MgCoZn$_{11}$ (P-1), $\mathrm{In_{Zn}}$ (next to 1 Co, 2 Mg and 9 Zn), 1 in 22 by r²SCAN => electronic DOS in a window of about ±0.4 eV centered on the Fermi energy 0.342 states/eV per atom
Be2Pr2GeO7 (P-421m) by MS0 (remark: not the ground state) => highest spin moment of any atom 1.885 Bohr magnetons
Sr6Pt2Au (P-31m), (11-20) surface, 7.4 Å film by HISS (remark: doubtful: it includes the strain energy of another functional's geometry) => surface energy 0.58 J m-2
Mo$_9$NiSi$_6$ (C2), $\mathrm{Ni_{Mo}}^{×}$ (6-fold site), 32-atom cell by LDA => electronic DOS in a window of about ±0.4 eV centered on the Fermi energy 0.581 states/eV per atom